| Crystal | Theory | r(N···H) of the scissile bond in the transition structure [Å] | Modulus of the imaginary harmonic frequency of the transition structure on a rigid slab [1/cm] | Transition-state net Bader charge of the adsorbate [e] | Change in forward activation energy on including zero-point energy [eV] |
|---|---|---|---|---|---|
| CHNH2* → CHNH* + H* on Al/Cu-terminated θ-CuAl2(101) | rev-vdW-DF2 | 1.48 | 1223 | -1.26 | -0.22 |
| cleavage of CH3NH* into CH3N* + H* on a D0₂₃ ZrAl3(110) slab terminated by Al | rev-vdW-DF2 | 1.46 | 1245 | -1.45 | -0.20 |